Within PBEsol, cotunnite hafnium oxide is found to have a static εr of 26. When HfO2 (phase not stated) is measured, the static permittivity is 25 (bulk value).